Computed values

B2GP-PLYP-D3(BJ)//ωB97X-D3(BJ) predicts that the gas-phase dissociative ionization e⁻ + Sn(SMe)4 → Sn(SMe)3 + SMe⁺ + 2 e⁻ (remark: not checked against measurements) has a minimum energy thermochemically required for the reaction at 0 K of 11.94 eV. optB88-vdW//rev-vdW-DF2 predicts that HI(ads) on Cl-precovered Ru(0001) with an Cl areal density of 7.9 × 10^14 cm⁻² (1.02 nm² cell) (remark: the same calculation in rev-vdW-DF2 missed its lab check on clean surfaces; an adsorbed state may be short-lived) has an adsorption energy E_ads (negative = bound) of -0.25 eV.